| Formula | Space group | Method | Remark | top zone-centre optical mode [cm⁻¹] |
|---|---|---|---|---|
| CoPtNi | P3m1 | PET-OMat-S (machine-learned potential) | without LO-TO splitting | 274 |
| Fe2CoNi | Cmcm | EAM (force field) | doubtful: it relaxed to a cell whose proportions differ from the given one's by over 8%; without LO-TO splitting | 314 |